First-principles data

- MoWSe₂Te₂ in P3m1, trigonal, -1.5% equibiaxial strain in (0001): PBE+rVV10L hole eff. mass (directional harmonic avg.) 1.202 m0
- CaSbBr in Fmmm, orthorhombic: DFT-PBE ΔH_f -1.1 eV/atom
- GaAlBi2 in P3m1, -0.8% uniaxial strain along [0001]: DFT-PBEsol mean transverse strain ε_trans 0.174 %
- Zn4SbB3O10 in Cm: HSE06@PBE theoretical band-gap energy 3.4 eV